Ti4C2AsSe (space group P-6m2), neutral missing Ti atom (site 2 of 2), supercell size: 32 atoms | optB88-vdW | density of states within about 0.4 eV of the Fermi level: 0.500 states/eV per atom
Ti3Nb2C5 (space group C2/m), neutral H interstitial, supercell size: 30 atoms | DFT-HSE06 | density of states within about 0.4 eV of the Fermi level: 0.232 states/eV per atom
BaPdSn (space group P213) | DFT-r2SCAN | density of states within about 0.4 eV of the Fermi level: 0.332 states/eV per atom
Cu2AgSbTe4 (space group I-42m), As dopant on a Te site, sublattice concentration 1/20 | DFT-r2SCAN | density of states within about 0.4 eV of the Fermi level: 0.327 states/eV per atom
A15 IrMo3, La dopant on a Mo site, sublattice concentration 1/24 | mBEEF | density of states within about 0.4 eV of the Fermi level: 1.081 states/eV per atom
Nb2Ba3NaO9 (space group P-3m1), F dopant on an O site (next to 2 Nb), sublattice concentration 1/18 | DFT-PBEsol | density of states within about 0.4 eV of the Fermi level: 0.453 states/eV per atom
Ba2MgCu2 (space group P4/mbm), neutral Cu vacancy, 40-atom cell | DFT-HSE06 (remark: doubtful: the cells may differ in a second way, such as a distortion that only some of them made, so their differences needn't come from the stated change) | density of states within about 0.4 eV of the Fermi level: 0.637 states/eV per atom
ZnPd9Ta2 (space group P4/mmm), neutral Zn on the Pd site (site 2 of 4), supercell size: 24 atoms | DFT-r2SCAN | density of states within about 0.4 eV of the Fermi level: 0.526 states/eV per atom
CuPt6Co4Fe (space group Pmm2) | DFT-HSE06 (remark: doubtful: the cell isn't fully relaxed) | density of states within about 0.4 eV of the Fermi level: 0.277 states/eV per atom | spin polarisation near the Fermi level: -23.96 % | largest spin moment on one atom: 3.607 μB
In3Pt2 (space group P-3m1), Au dopant on a Pt site, sublattice concentration 1/18 | HISS | density of states within about 0.4 eV of the Fermi level: 0.174 states/eV per atom
CrHf2Si2 (space group P4/mbm), Cu dopant on a Cr site, sublattice concentration 1/6 | DFT-r2SCAN | density of states within about 0.4 eV of the Fermi level: 0.439 states/eV per atom
Hf7C2N5 (space group I4/mmm) | vdW-DF-C09 | density of states within about 0.4 eV of the Fermi level: 0.242 states/eV per atom
YAuSi (space group Pnma), neutral Si-on-Au antisite, 24-atom cell | DFT-r2SCAN | density of states within about 0.4 eV of the Fermi level: 0.373 states/eV per atom
Au2NiFe (space group P4mm) | HISS | density of states within about 0.4 eV of the Fermi level: 0.289 states/eV per atom | spin polarisation near the Fermi level: -24.38 % | largest spin moment on one atom: 3.516 μB
Hf2Si (space group I4/mcm), Lu dopant on a Hf site, sublattice concentration 1/16 | DFT-PBEsol | density of states within about 0.4 eV of the Fermi level: 0.545 states/eV per atom
Ba5Ge2Bi (space group I4/mcm), neutral Ba vacancy (8-fold site), 32-atom cell | DFT-PBEsol | density of states within about 0.4 eV of the Fermi level: 0.544 states/eV per atom